Relaxed structures from a DFT study of Si on Al's site at the Al core of the 30° Shockley partial in AlSb (F-43m)

They can include metastable forms and reference structures, such as a clean host or a free molecule. Learned potentials proposed many of the starting structures, and made any amorphous part.

The defect in the dipole's cell (Al287Sb288Si, net moment 1 μB), relaxed in r2SCAN:
576
Lattice="23.3494 -21.4254 1.0394 22.1577 21.4254 -0.9375 0 0 17.4789" pbc="T T T"
Sb 13.611 10.246 -0.402
Al 16.15 11.134 -0.268
Al 31.297 11.148 -0.324
Sb 18.728 6.683 -0.215
Sb 26.308 6.674 -0.179
Al 21.256 7.565 -0.177
Al 28.82 7.565 -0.234
Sb 21.23 10.239 -0.19
Sb 28.792 10.234 -0.238
Al 23.755 11.127 -0.183
Sb 16.178 13.821 -0.24
Al 18.72 14.699 -0.157
Al 26.279 14.696 -0.173
Al 18.794 4.008 -0.144
Al 26.379 4.004 -0.118
Sb 23.759 13.802 -0.142
Sb 18.783 17.377 -0.061
Sb 26.308 17.37 -0.088
Al 16.549 0.446 0.036
Al 24.006 0.437 0.036
Al 21.323 18.283 -0.033
Sb 14.085 -0.48 0.097
Al 14.128 -3.158 0.287
Al 29.277 -3.114 0.253
Sb 31.914 -7.559 0.419
Sb 34.474 -3.908 0.421
Al 11.687 -6.841 0.502
Al 34.445 -6.619 0.521
Sb 11.693 -4.212 0.508
Sb 9.141 -7.625 0.649
Al 6.659 -3.14 0.785
Al 37.033 -3.067 0.918
Sb 6.722 -0.451 0.969
Al 4.265 0.475 1.056
Sb 44.857 -0.46 1.169
Al 42.361 0.452 1.232
Sb 4.609 3.137 1.328
Sb 37.188 -0.41 1.393
Al 7.183 3.999 1.406
Sb 7.239 6.684 1.498
Al 37.576 4.094 1.634
Sb 37.623 6.749 1.664
Al 9.791 7.541 1.696
Sb 12.434 3.063 1.82
Sb 35.077 3.251 1.823
Al 32.594 7.604 1.797
Sb 32.575 10.265 1.826
Al 12.342 11.167 1.757
Al 14.961 3.994 1.946
Sb 14.909 6.676 1.863
Sb 30.096 6.682 1.937
Sb 17.426 10.249 1.931
Al 30.153 4.01 2.011
Sb 22.526 6.674 2.015
Al 17.442 7.568 1.955
Al 25.045 7.561 2.008
Sb 25.014 10.234 1.998
Al 19.96 11.131 1.991
Al 27.532 11.121 1.956
Sb 19.975 13.81 2.032
Sb 27.526 13.79 1.993
Sb 10.406 -0.662 2.084
Sb 32.75 -0.453 2.12
Sb 20.077 3.115 2.062
Sb 27.653 3.109 2.065
Al 22.596 4.001 2.078
Al 22.505 14.701 2.052
Sb 22.555 17.377 2.145
Al 25.082 18.285 2.121
Sb 25.318 -0.457 2.21
Al 12.794 0.427 2.24
Al 20.244 0.446 2.232
Al 27.829 0.439 2.17
Sb 17.744 -0.452 2.269
Sb 20.393 -18.296 2.402
Al 22.918 -17.39 2.364
Sb 22.991 -14.714 2.444
Al 22.995 -6.686 2.446
Sb 22.935 -4.013 2.37
Al 17.877 -3.124 2.394
Al 25.455 -3.127 2.376
Al 17.978 -13.799 2.511
Al 25.521 -13.824 2.455
Sb 17.981 -11.131 2.534
Sb 25.548 -11.146 2.483
Al 28.081 -10.263 2.531
Al 20.499 -10.245 2.484
Sb 20.476 -7.573 2.463
Sb 28.074 -7.584 2.499
Al 15.424 -6.704 2.542
Sb 15.377 -4.031 2.481
Sb 30.566 -4.013 2.478
Al 33.089 -3.081 2.532
Al 30.606 -6.692 2.58
Al 10.402 -3.257 2.646
Al 35.056 0.717 2.64
Sb 33.165 -11.183 2.686
Al 12.941 -10.291 2.67
Sb 12.928 -7.634 2.7
Sb 35.715 -7.557 2.739
Al 7.881 -6.748 2.852
Sb 7.891 -4.088 2.922
Al 38.264 -6.704 2.981
Sb 38.324 -4.023 3.077
Al 8.174 0.435 3.084
Al 40.886 -3.144 3.176
Sb 3.054 -0.457 3.238
Al 0.563 0.458 3.301
Sb 41.139 -0.474 3.411
Al 38.651 0.404 3.528
Sb 8.495 3.078 3.582
Sb 38.8 3.104 3.76
Al 11.074 3.905 3.938
Sb 11.073 6.613 3.91
Al 36.368 7.621 3.867
Al 33.863 4.184 4.014
Sb 33.832 6.819 3.998
Al 13.606 7.548 4.024
Sb 13.611 10.247 3.968
Al 31.316 11.132 4.037
Al 28.833 7.572 4.129
Sb 28.8 10.241 4.128
Al 16.149 11.135 4.107
Sb 16.172 13.821 4.141
Sb 16.259 3.108 4.17
Sb 31.425 3.108 4.176
Al 18.787 4.002 4.227
Al 26.385 4 4.246
Sb 18.723 6.678 4.154
Sb 26.321 6.673 4.187
Al 21.252 7.563 4.192
Sb 21.229 10.239 4.177
Al 23.755 11.13 4.186
Sb 23.765 13.806 4.224
Al 18.713 14.699 4.222
Al 26.288 14.702 4.193
Al 31.515 0.415 4.326
Sb 23.876 3.109 4.27
Sb 18.769 17.377 4.326
Sb 26.336 17.379 4.276
Al 21.308 18.282 4.346
Sb 21.545 -0.452 4.409
Sb 29.022 -0.462 4.406
Al 16.434 0.441 4.427
Al 24.049 0.439 4.389
Sb 24.158 -18.291 4.543
Al 21.661 -3.123 4.545
Sb 13.921 -0.471 4.52
Al 19.145 -17.394 4.605
Al 26.701 -17.39 4.558
Sb 26.78 -14.712 4.643
Al 21.735 -13.821 4.638
Sb 24.261 -7.58 4.641
Al 19.212 -6.688 4.649
Sb 19.152 -4.017 4.578
Sb 26.732 -4.024 4.585
Al 29.254 -3.125 4.627
Sb 19.216 -14.717 4.677
Al 29.323 -13.832 4.713
Sb 21.753 -11.144 4.667
Sb 29.359 -11.146 4.729
Al 24.278 -10.256 4.664
Al 16.723 -10.248 4.729
Sb 16.7 -7.581 4.714
Al 26.789 -6.699 4.669
Al 14.103 -3.142 4.66
Sb 14.216 -11.153 4.829
Al 31.9 -10.259 4.846
Sb 31.916 -7.562 4.788
Sb 34.481 -3.909 4.778
Al 11.645 -6.712 4.876
Al 34.448 -6.618 4.888
Sb 11.607 -4.032 4.886
Sb 9.142 -7.626 5.014
Al 6.704 -3.15 5.149
Al 35.109 0.718 5.25
Al 37.061 -3.101 5.264
Sb 6.908 -0.467 5.282
Al 4.397 0.452 5.394
Sb 44.808 -0.461 5.574
Sb 37.417 -0.475 5.735
Al 42.312 0.451 5.653
Sb 4.629 3.126 5.688
Al 7.194 3.993 5.759
Sb 7.246 6.679 5.859
Al 37.603 4.089 5.96
Sb 37.632 6.746 6.027
Sb 35.115 3.234 6.14
Al 9.795 7.539 6.061
Al 12.342 11.168 6.127
Sb 12.403 3.045 6.201
Sb 14.899 6.661 6.235
Al 32.583 7.627 6.214
Sb 32.571 10.283 6.221
Al 14.943 3.975 6.322
Al 30.144 4.015 6.339
Sb 30.09 6.687 6.309
Al 17.436 7.558 6.325
Sb 17.425 10.239 6.301
Al 27.532 11.118 6.323
Sb 20.082 3.116 6.428
Sb 27.645 3.109 6.438
Al 22.6 4.001 6.444
Sb 22.529 6.674 6.381
Al 25.048 7.56 6.37
Sb 25.014 10.232 6.364
Al 19.96 11.124 6.36
Sb 19.981 13.801 6.398
Sb 27.522 13.786 6.365
Al 22.51 14.698 6.418
Sb 32.954 -0.395 6.47
Sb 22.566 17.374 6.507
Al 25.092 18.286 6.481
Sb 17.77 -0.456 6.589
Sb 25.282 -0.461 6.607
Al 20.265 0.446 6.571
Al 27.779 0.438 6.58
Al 22.907 -17.39 6.739
Sb 22.928 -4.016 6.746
Al 25.446 -3.131 6.75
Al 12.645 0.409 6.72
Sb 20.38 -18.296 6.777
Sb 22.987 -14.713 6.816
Al 25.517 -13.818 6.827
Sb 20.472 -7.573 6.838
Al 22.991 -6.689 6.82
Sb 15.381 -4.035 6.833
Sb 30.587 -3.993 6.84
Al 17.88 -3.127 6.753
Al 17.983 -13.797 6.875
Sb 17.982 -11.129 6.906
Sb 25.549 -11.141 6.853
Al 28.083 -10.257 6.903
Al 20.499 -10.245 6.856
Sb 28.082 -7.575 6.868
Al 15.429 -6.705 6.902
Al 30.616 -6.678 6.945
Al 33.114 -3.046 6.883
Al 12.94 -10.288 7.017
Sb 12.931 -7.633 7.015
Sb 33.166 -11.186 7.055
Sb 35.71 -7.556 7.111
Al 7.878 -6.76 7.222
Al 10.384 -3.258 7.162
Sb 7.874 -4.101 7.316
Al 38.255 -6.699 7.363
Sb 38.3 -4.014 7.474
Al 40.861 -3.134 7.559
Sb 3.098 -0.455 7.557
Al 0.607 0.458 7.637
Al 8.019 0.462 7.565
Sb 10.393 -0.657 7.711
Sb 41.033 -0.455 7.836
Al 38.532 0.485 7.981
Sb 8.462 3.099 7.964
Sb 38.781 3.154 8.141
Al 36.367 7.618 8.228
Al 11.058 3.909 8.317
Sb 11.065 6.614 8.283
Sb 13.611 10.244 8.335
Al 33.864 4.047 8.354
Sb 33.86 6.719 8.363
Al 13.602 7.546 8.393
Al 31.297 11.147 8.413
Sb 16.273 3.108 8.536
Sb 31.387 3.139 8.536
Sb 18.729 6.682 8.523
Al 28.821 7.566 8.499
Sb 21.231 10.239 8.548
Sb 28.792 10.235 8.499
Al 16.151 11.129 8.476
Sb 16.181 13.814 8.506
Al 31.615 0.482 8.613
Sb 23.869 3.108 8.642
Al 18.794 4.008 8.594
Al 26.379 4.003 8.615
Sb 26.309 6.674 8.559
Al 21.257 7.564 8.56
Al 23.756 11.127 8.554
Sb 23.76 13.802 8.596
Al 18.722 14.695 8.585
Al 26.28 14.696 8.564
Sb 26.309 17.369 8.649
Sb 29.111 -0.452 8.748
Sb 18.787 17.373 8.679
Al 21.326 18.281 8.709
Sb 14.085 -0.48 8.836
Sb 21.501 -0.452 8.79
Al 16.55 0.446 8.774
Al 24.007 0.437 8.772
Sb 24.171 -18.291 8.905
Al 26.712 -17.392 8.917
Al 21.649 -3.123 8.918
Al 19.146 -17.389 8.982
Sb 19.215 -14.712 9.048
Sb 26.784 -14.714 9.006
Al 21.736 -13.819 9.01
Sb 21.757 -11.143 9.037
Al 24.281 -10.253 9.035
Sb 24.267 -7.577 9.01
Al 19.2 -6.687 9.021
Al 26.795 -6.693 9.037
Sb 19.138 -4.015 8.95
Sb 26.741 -4.016 8.952
Al 14.128 -3.158 9.026
Al 29.267 -3.12 8.986
Al 29.329 -13.841 9.078
Sb 29.36 -11.153 9.097
Al 16.713 -10.251 9.099
Sb 16.687 -7.581 9.088
Sb 14.198 -11.143 9.198
Al 31.899 -10.263 9.215
Sb 31.91 -7.565 9.157
Al 11.687 -6.84 9.241
Sb 11.693 -4.212 9.247
Sb 34.458 -3.912 9.15
Al 34.441 -6.621 9.26
Sb 9.141 -7.625 9.387
Al 6.66 -3.141 9.522
Al 37.014 -3.075 9.656
Sb 6.723 -0.452 9.707
Al 4.266 0.475 9.795
Sb 44.869 -0.463 9.921
Al 42.376 0.449 9.985
Sb 37.171 -0.407 10.144
Sb 4.609 3.137 10.067
Al 7.183 3.999 10.146
Sb 7.239 6.684 10.238
Al 37.59 4.093 10.36
Sb 37.623 6.749 10.398
Al 9.792 7.54 10.435
Al 32.585 7.622 10.544
Al 12.344 11.163 10.496
Sb 12.434 3.063 10.559
Sb 35.081 3.262 10.574
Sb 14.909 6.675 10.602
Sb 32.571 10.279 10.574
Al 14.961 3.994 10.685
Al 30.139 4.021 10.73
Sb 30.09 6.691 10.677
Al 17.443 7.565 10.695
Al 25.044 7.562 10.744
Sb 17.429 10.245 10.672
Sb 25.014 10.234 10.736
Al 19.963 11.128 10.731
Al 27.531 11.122 10.693
Sb 27.526 13.79 10.732
Sb 10.407 -0.662 10.819
Sb 20.076 3.115 10.801
Sb 27.644 3.111 10.805
Al 22.595 4.001 10.815
Sb 22.525 6.674 10.753
Sb 19.98 13.806 10.771
Al 22.509 14.698 10.791
Sb 32.741 -0.457 10.876
Al 27.811 0.441 10.912
Sb 22.56 17.374 10.885
Al 25.086 18.284 10.86
Sb 17.742 -0.452 11.008
Sb 25.305 -0.458 10.955
Al 12.794 0.427 10.978
Al 20.243 0.446 10.97
Sb 20.401 -18.298 11.138
Al 22.924 -17.39 11.103
Sb 22.932 -4.014 11.112
Al 17.877 -3.124 11.134
Al 25.452 -3.128 11.117
Sb 22.993 -14.714 11.184
Al 17.98 -13.799 11.246
Al 25.523 -13.824 11.195
Sb 25.548 -11.146 11.223
Al 20.499 -10.246 11.224
Sb 20.475 -7.574 11.203
Sb 28.073 -7.584 11.239
Al 22.994 -6.687 11.187
Sb 15.377 -4.03 11.221
Sb 30.559 -4.015 11.215
Sb 17.981 -11.132 11.273
Al 28.081 -10.264 11.271
Al 15.424 -6.702 11.282
Al 30.605 -6.695 11.317
Al 33.083 -3.092 11.266
Sb 33.166 -11.184 11.426
Al 12.94 -10.288 11.41
Sb 12.928 -7.631 11.441
Al 10.402 -3.257 11.385
Al 35.032 0.73 11.376
Sb 35.717 -7.562 11.474
Al 7.881 -6.747 11.589
Al 38.263 -6.703 11.722
Sb 7.891 -4.088 11.661
Sb 38.321 -4.016 11.815
Al 8.175 0.435 11.822
Al 40.889 -3.152 11.915
Sb 3.063 -0.459 11.98
Al 0.575 0.458 12.045
Sb 41.132 -0.481 12.161
Al 38.651 0.419 12.25
Sb 8.495 3.078 12.321
Sb 38.823 3.109 12.484
Al 36.371 7.619 12.601
Al 11.074 3.905 12.678
Al 33.835 4.199 12.727
Sb 11.073 6.612 12.65
Sb 33.83 6.829 12.744
Sb 13.612 10.245 12.707
Al 13.607 7.547 12.763
Al 16.15 11.133 12.846
Al 31.311 11.142 12.781
Sb 16.259 3.108 12.909
Sb 31.401 3.13 12.909
Sb 18.724 6.677 12.895
Sb 26.316 6.676 12.927
Al 21.252 7.562 12.932
Al 28.826 7.577 12.868
Sb 21.231 10.238 12.918
Sb 28.797 10.245 12.869
Al 23.756 11.129 12.925
Sb 16.174 13.821 12.878
Al 26.29 14.701 12.934
Al 31.483 0.445 13.035
Sb 23.871 3.11 13.01
Al 18.788 4.001 12.967
Al 26.378 4.004 12.984
Sb 23.767 13.805 12.965
Al 18.717 14.695 12.96
Sb 26.338 17.378 13.017
Sb 21.537 -0.453 13.15
Al 24.039 0.44 13.131
Sb 18.774 17.373 13.063
Al 21.313 18.28 13.084
Sb 29.009 -0.462 13.15
Al 16.433 0.441 13.166
Sb 24.163 -18.29 13.283
Al 19.169 -17.39 13.341
Al 26.705 -17.389 13.299
Sb 19.151 -4.018 13.318
Sb 26.734 -4.022 13.326
Al 21.659 -3.124 13.286
Sb 13.92 -0.471 13.259
Sb 19.218 -14.715 13.415
Sb 26.782 -14.711 13.383
Al 21.739 -13.818 13.377
Sb 21.754 -11.143 13.406
Al 24.28 -10.254 13.405
Sb 24.263 -7.579 13.381
Al 19.21 -6.689 13.389
Al 26.792 -6.697 13.41
Al 14.103 -3.141 13.399
Al 29.257 -3.123 13.365
Al 29.325 -13.831 13.453
Sb 29.36 -11.145 13.469
Al 16.723 -10.25 13.468
Sb 16.699 -7.583 13.454
Sb 31.915 -7.562 13.526
Sb 34.477 -3.929 13.505
Sb 14.216 -11.155 13.569
Al 31.901 -10.261 13.587
Al 11.644 -6.71 13.616
Al 34.452 -6.639 13.626
Sb 11.607 -4.03 13.626
Sb 9.139 -7.619 13.757
Al 6.705 -3.15 13.889
Al 37.035 -3.105 13.99
Sb 6.914 -0.467 14.022
Si 35.09 0.74 13.954
Al 4.404 0.452 14.135
Sb 44.811 -0.462 14.311
Al 42.318 0.455 14.39
Sb 4.631 3.126 14.429
Sb 37.343 -0.429 14.46
Al 7.196 3.994 14.499
Sb 7.247 6.68 14.598
Al 37.634 4.066 14.687
Sb 35.118 3.202 14.83
Sb 37.619 6.727 14.763
Al 9.796 7.54 14.801
Sb 12.403 3.045 14.941
Al 12.344 11.166 14.867
Sb 14.9 6.662 14.976
Sb 30.083 6.694 15.049
Al 32.575 7.634 14.955
Sb 17.426 10.239 15.04
Sb 32.569 10.288 14.961
Sb 32.982 -0.371 15.141
Al 14.943 3.975 15.062
Al 30.13 4.024 15.082
Sb 22.527 6.674 15.122
Al 17.436 7.557 15.065
Al 25.046 7.561 15.112
Sb 25.013 10.232 15.106
Al 19.961 11.123 15.1
Al 27.53 11.119 15.066
Sb 19.982 13.801 15.139
Sb 27.521 13.787 15.107
Sb 20.081 3.115 15.17
Sb 27.636 3.113 15.177
Al 22.598 4.001 15.186
Al 22.511 14.697 15.158
Sb 22.567 17.373 15.247
Al 25.093 18.286 15.22
Sb 17.767 -0.456 15.33
Sb 25.274 -0.462 15.346
Al 20.262 0.446 15.313
Al 27.768 0.442 15.323
Sb 20.387 -18.293 15.518
Al 22.915 -17.386 15.48
Sb 22.927 -4.017 15.486
Al 17.879 -3.127 15.492
Al 25.445 -3.131 15.491
Al 12.645 0.409 15.46
Sb 22.991 -14.71 15.556
Al 17.977 -13.809 15.614
Al 25.521 -13.813 15.567
Sb 17.977 -11.139 15.645
Sb 25.555 -11.134 15.593
Al 20.495 -10.25 15.596
Al 28.09 -10.247 15.643
Sb 20.47 -7.578 15.578
Sb 28.095 -7.561 15.608
Al 15.428 -6.706 15.641
Al 22.99 -6.691 15.56
Sb 15.38 -4.035 15.573
Sb 30.61 -3.962 15.58
Al 33.161 -3.051 15.625
Al 30.632 -6.66 15.685
Sb 33.168 -11.185 15.794
Al 12.939 -10.289 15.757
Sb 12.93 -7.633 15.754
Sb 35.713 -7.558 15.852
Al 10.384 -3.257 15.903
Al 7.876 -6.756 15.965
Al 38.256 -6.689 16.092
Sb 7.874 -4.099 16.058
Sb 38.299 -3.997 16.199
Al 40.865 -3.133 16.291
Sb 3.1 -0.455 16.295
Al 8.02 0.462 16.307
Al 0.61 0.459 16.374
Sb 10.394 -0.657 16.454
Sb 41.008 -0.452 16.549
Al 38.51 0.505 16.735
Sb 8.463 3.099 16.704
Sb 38.782 3.166 16.891
Sb 11.066 6.615 17.023
Al 36.369 7.611 16.971
Al 11.058 3.909 17.057
Al 33.865 4.019 17.102
Sb 33.867 6.697 17.078
Al 13.603 7.548 17.133
Sb 16.273 3.108 17.277
Sb 31.381 3.143 17.27
Al 31.639 0.495 17.361
Sb 23.87 3.108 17.384
Sb 21.5 -0.453 17.53
Sb 29.129 -0.447 17.466
Sb 24.172 -18.29 17.647
Al 19.151 -17.385 17.721
Al 26.713 -17.39 17.658
Sb 26.785 -14.712 17.746
Al 21.736 -13.817 17.748
Sb 24.271 -7.575 17.749
Sb 19.138 -4.016 17.689
Sb 26.749 -4.011 17.69
Al 21.648 -3.124 17.657
Sb 19.213 -14.71 17.789
Al 29.33 -13.838 17.817
Sb 21.758 -11.141 17.776
Sb 29.362 -11.15 17.837
Al 16.712 -10.255 17.838
Al 24.283 -10.251 17.774
Sb 16.686 -7.584 17.826
Al 19.199 -6.689 17.76
Al 26.799 -6.689 17.777
Sb 14.197 -11.149 17.935
Al 31.901 -10.259 17.953
